DFT results

LAK with a full core hole on r2SCAN geometries predicts that an O atom (neighbours Zn at 1.91 Å (which has 4 O), Zn at 1.93 Å (4 O), Zn at 2.02 Å (4 O), Zn at 2.03 Å (4 O)) in amorphous gallium zinc oxide with an atomic Ga:Zn ratio of 1:2 (quenched structure 7, no defects, broadening of 1 eV, energy axis shifted so the ZnO peak matches experiment) (remark: such values missed their lab check; a learned potential made the glass) has an O K-edge absorption onset at a cross section of 0.25 Mb of 532.27 eV, an O K-edge XAS centroid (528–548 eV) of 538.62 eV, an O K-edge NEXAFS peak position (1st of 2) of 536.2 eV and an energy of the 2nd of 2 peaks in the O K-edge XANES of 544.8 eV.
HSE predicts that an indium–lanthanum defect pair (In_Hf–La_Hf) in monoclinic hafnium oxide [P2₁/c] (charge -1, spin 1/2, about C1 symmetry, nucleus: O with 1 Hf at 2.06 Å, 1 In at 2.08 Å, 1 O at 2.12 Å and 1 La at 2.35 Å, 2.12 Å from the atom with the most spin) (remark: this charge is never the stable one) has a ¹⁷O principal hyperfine coupling constant (smallest in magnitude) of 15.6 MHz, a ¹⁷O A-tensor eigenvalue of intermediate magnitude of 16.3 MHz, an oxygen-17 hyperfine interaction tensor eigenvalue farthest from zero of -214 MHz and a core spin-polarisation contribution to A_iso(¹⁷O) of 66.1 MHz.
ωB97X-D3(BJ) predicts that the gas-phase protolysis RuOF3I + HI → RuOF2I2 + HF has a reaction entropy ΔS_r (298 K, 1 bar) of -5.1 J/(mol K) and a ZPE contribution to the enthalpy of reaction of 5.5 kJ/mol.
r2SCAN+rVV10 on rescaled rev-vdW-DF2 geometries predicts that inward migration of F at the N-terminated (10-11) surface of ε-TaN (1.2 × 10¹⁴ F atoms/cm², from the preferred adsorption site to the preferred site up to 2.15 Å below the surface) (remark: not checked against measurements; the saddle leads to a state with a displaced host atom) has an energy barrier for the entire pathway, neglecting zero-point vibrational energy of 4.94 eV.
rev-vdW-DF2 gives the Zr_Al defect 2.4 Å below the Al(111) surface (remark: this method missed its lab check on pure metals) a substitution energy of Zr for Al relative to bulk Zr and bulk Al of -1.13 eV and an energy of the impurity at this site relative to the same kind of site 4.7 Å deep (negative means more stable here) of 0.25 eV.
r2SCAN+rVV10 predicts that isolated V atom on free-standing monolayer h-BN with a 55-77 Stone-Wales defect (adsorption geometry, approach from the underside) (remark: the atom heals the defect) has a Bader charge of V of 0.22 e, a Hirshfeld moment on V of 4.44 μB, a M_tot of 5 μB and a shortest vanadium–nitrogen distance of 2.26 Å.
rev-vdW-DF2 predicts that the reaction N2O* → NO* + N* on Ru(0001) precovered with 5.9 Cl per nm² (1.02 nm² cell) (remark: this method missed its lab check on clean surfaces' barriers) has an activation energy from the adsorbed reactant of 0.16 eV, a reverse activation energy relative to the separately adsorbed products of 2.09 eV, an apparent activation barrier, referenced to the gas-phase reactant of -0.55 eV and a change in transition-state energy from the clean surface, with both energies relative to the gas of 0.63 eV.
PW6B95-D3(BJ)//ωB97X-D3(BJ) predicts that the gas-phase ligand-transfer reaction leading from IrCl(CO)₃ + Al(N(CH₃)₂)3 to Ir(N(CH₃)₂)(CO)₃ + Al(N(CH₃)₂)2Cl (remark: not checked against measurements) has a Δ_rH(298 K) of 13.1 kJ/mol.
optB86b-vdW gives PtSSe (S/Pt/Se, bottom to top) atop monolayer PtS₂, AbC CaB stacking (registry given bottom first, anions in caps, strained to a shared lattice constant a) (remark: not checked against measurements; sensitive to the choice of valence shells) a total energy relative to the AbC AbC-stacked bilayer of 144.04 meV per unit cell and an interlayer gap Δz between the interfacial atomic planes of 3.598 Å.
RPBE//r2SCAN+rVV10 gives the etch step *GeBr2 + HBr(g) → *GeBr2-Br + H (on 1 O) (HBr splitting its H-Br bond; once the site has reacted with 2 HBr) on bare rutile GeO2(110) (1.07 nm² cell) (remark: not checked against measurements; sensitive to the slab's thickness) a forward barrier from the adsorbed state of 0.85 eV, a barrier height relative to the separated reactants of 0.92 eV and an overall E_a (max. rise from any state to a later state) of 0.92 eV.
DD-r2SCAN predicts that a carbon–hydrogen defect pair (Cᵢ–Hᵢ) in 4H-silicon carbide [P6₃mc] (overall spin moment 1 μB when the defect charge is 0, 0 μB when it is -1, metastable arrangement when it is -1) has a ΔQ (0/-1) of 0.60 amu^½ Å and a peak atomic displacement for the 0/-1 charge-state pair of 0.05 Å.
r²SCAN predicts that Au at the bcc Mo Σ11 (332)[1-10] symmetric tilt boundary (solute on the Mo site 0.7 Å away from the interface plane, boundary area of 0.93 nm² per solute atom) (remark: this method missed its lab check) has a solute binding energy relative to a substitutional site in bulk Mo, negative if bound of -1.42 eV.